First-principles data

Crystal  Space group  System  Theory  Magnetic moment per atom [μ_B/atom]
NiCoCaGe2 (100)  I-4m2  7.9 Å film  MVS  0.2